optB88-vdW predicts that Au_Pd in intermetallic ScPd in Pm3̄m, #221 (substitution level 1/16) has a near-Fermi-level density of states (DOS, window half-width ≈ 0.4 eV) of 0.753 states/eV per atom.